Calculated properties

Si at the bcc W Σ3(110) twist grain boundary, on the most open W site of the GB, 1 solute/0.85 nm²; DFT (r2SCAN) (remark: this method missed its lab check); energy of the segregated solute minus that of the solute on a substitutional site in bulk W: 0.09 eV